Simulation summary

Compound	Space group	Case	expt.	Functional	WF [eV]
Nb2Mo	I4/mmm	(105) surface	-	DFT-r2SCAN	4.15
GdPd2Al3	P6/mmm	(11-21) surface	-	DFT-r2SCAN	4.17
Mg2ZrCu	I4/mmm	(114) surface	-	DFT-r2SCAN	3.75
Ca2Mg2Al15	R-3m	(10-11) surface	-	DFT-r2SCAN	3.86
Mg3Pd4Sb	R-3m	(01-18) surface	-	r²SCAN+rVV10	4.32
fcc Ge	-	(111) surface	Ge (Fd-3m): work function = 4.8 eV (single crystal, (111) face, 300 K, cleaved surface, photoelectric)	DFT-r2SCAN	4.10
Co3Ge5Si	C2/m	(112) surface	-	DFT-r2SCAN	4.50
NbNi3	Pmmn	(100) surface, no spin	-	r²SCAN+rVV10	4.87
Nb2S	P4/nmm	(001) surface	-	DFT-r2SCAN	4.12
SrMg6Al2	R-3m	(01-15) surface	-	r²SCAN+rVV10	3.85
CdRuTe4	P2/m	(111) surface	-	DFT-r2SCAN	4.66
Zr5Sn3C	P63/mcm	(10-10) surface	-	DFT-PBEsol	4.32
Nb2Ni3Si Laves phase	-	(11-20) surface	-	DFT-r2SCAN	4.54
Hf3N	R-3c	(11-23) surface	-	DFT-r2SCAN	3.95
Fe5AlSi4	P4/mmm	(112) surface, no spin	-	DFT-r2SCAN	4.84
Li4Ag4In	I4/mmm	(112) surface	-	DFT-r2SCAN	3.02
Ba3CuGa2	C2/c	(130) surface	-	DFT-PBEsol	2.18
Sc2TiPt3	P4/mmm	(111) surface	-	DFT-r2SCAN	3.67
La2SbCl2	P-3m1	(0001) surface	-	r²SCAN+rVV10	3.36
B2 TiOs	-	(211) surface	-	DFT-r2SCAN	3.81
CrIr2Zn	P4/mmm	(001) surface	-	DFT-r2SCAN	4.19
Ca7Ge3N2	Cmmm	(100) surface	-	DFT-r2SCAN	2.49
HfTi2C	Cmmm	(150) surface	-	DFT-r2SCAN	3.85
Nb3W5	R-3m	(0001) surface	-	DFT-r2SCAN	3.61
LaNi3Ge2	Imma	(121) surface, no spin	-	DFT-r2SCAN	3.76
Ag2Au2In	C2/c	(112) surface	-	DFT-r2SCAN	4.58
Ti3ZnN	Cmcm	(010) surface	-	DFT-r2SCAN	4.00
CoNi2	Immm	(001) surface	-	DFT-r2SCAN	4.50
AuCu3-type YPd3	-	(111) surface	-	DFT-PBEsol	4.15
Tl2AsSe	P4/mmm	(110) surface	-	DFT-r2SCAN	4.73
Sc2Mg2Co	I4/mmm	(001) surface	-	DFT-r2SCAN	3.16
Sc4Te5Se	C2/m	(100) surface	-	r²SCAN+rVV10	5.00